First-principles data

InGaZnO₄ (amorphous, low density, 5.24 g/cm³), O atom (neighbours Ga at 1.80 Å (which has 4 O), Zn at 1.93 Å (4 O), Zn at 1.93 Å (4 O); 2.57 Å from the defect) at an O vacancy holding one H (charge +1; as H on metal; the missing O was bonded to 1 Ga and 2 Zn; nearest metals Ga at 1.6 Å, Zn at 2.0 Å, Zn at 2.1 Å, Zn at 3.4 Å and Ga at 3.6 Å)
functional: HSE06 ΔSCF on r2SCAN geometries
remark: not checked against measurements; a learned potential made the glass; without the cell's charged background, about 0.2 eV higher per unit of positive charge
O 1s BE shift vs. mean O BE of the defect-free film: 0.28 eV